1. indium gallium aluminum oxide In2GaAlO6 (P-6m2): PET-OMAD-S (machine-learned potential) volume 11.3 Å³/atom
2. Fe-Co-Ni compound Fe2Co3Ni3 (P-4m2), under biaxial strain of -1% in the (001) plane: LDA volume 10.1 Å³/atom
3. tin germanide Sn3Ge (P3m1): RPBE volume 34.3 Å³/atom
4. yttrium indium aluminum nitride YInAlN3 (Imm2): PBEsol volume 11.8 Å³/atom